Computed values

| Crystal | System | Functional | Remark | Reactive chemisorption energy, gas-phase reference (negative = exothermic) [eV] |
|---|---|---|---|---|
| MoCl₅ on the hydroxylated (111) surface of cubic bixbyite In₂O₃, 3.4 bridging OH nm⁻² | coverage 0.56 per nm², reacted: split into MoOCl4 (with O from the surface, on In and O) and Cl (on In), 1 Mo-Cl bond opened | rev-vdW-DF2//r2SCAN+rVV10 | not checked against measurements; other products may be lower | -3.58 |
| SiH(NMe2)3 adsorbed on bare β-Si3N4(0001) | coverage 0.67 per nm², reacted: split into SiC6H18N3 (on N and Si) and H (on N), 1 C-H bond opened | RPBE-D3//r2SCAN+rVV10 | not checked against measurements; the surface is metastable, as it has a lower form; other products may be lower | -5.52 |